Simulation summary

When CsAgZnTiS4 in P2 is calculated with HSEsol, of the electrons alone, at long wavelengths, the double refraction is 0.291 and the refractive index is 1.944.

When LaAsSe in Pnma is calculated with HSE, the computed band gap E_g is 0.94 eV.

When iridium monoboride in P6̄m2 is calculated with a learned potential, harmonic, on a structure that the potential relaxed and DFT didn't, the minimum optical mode frequency at Γ from a machine-learning force field (MLFF, imaginary modes negative) is 427 1/cm, the highest zone-centre mode wavenumber from an ML force field neglecting LO/TO splitting is 556 1/cm, the lowest cell-doubling zone-boundary phonon frequency (MLIP, imaginary modes shown as negative) is 82 1/cm, the largest imaginary phonon frequency from a machine-learning potential (given as negative, 0 if none) is 0 1/cm, the maximum phonon frequency (machine-learning potential) is 673 1/cm and the first moment of the normalised phonon DOS from a machine-learned potential is 331 1/cm.

We ran HSE on hafnium oxysulfide in P2₁3 and found that its total magnetic moment per atom is 0.00 μB/atom.